rev-vdW-DF2 gives interstitial hydrogen just below the ruthenium (10-11) surface (adsorbate density 15.1 H nm⁻² (10/cell), lowest-energy position of the weakest-bound atom for depths from 2.15 to 4.3 Å, remaining adsorbates on the surface) a maximum host-atom displacement induced by all H atoms in the cell of 0.08 Å and a host deformation energy E_def (per cell, all H atoms combined) of 0.27 eV. rev-vdW-DF2 gives sulfur interstitial in the subsurface region of ScSi(010) (Sc-terminated) (axes c < a < b, 1.7 S atoms/nm², most stable site within 2.15 Å below the surface) (remark: run without spin, though it may be magnetic; metastable, as a structure with a displaced host atom lies over 1 eV lower) a maximal displacement magnitude among host atoms of 0.83 Å and an elastic energy of the host crystal of 2.86 eV. rev-vdW-DF2 predicts that the TS geometry for migration of atomic boron into W(110) (B at 1.8 at./nm², between its strongest binding sites 0 to 2.15 Å and 2.15 to 4.3 Å under the surface) has a maximal displacement magnitude among host atoms of 0.43 Å and an elastic energy of the host crystal of 2.93 eV.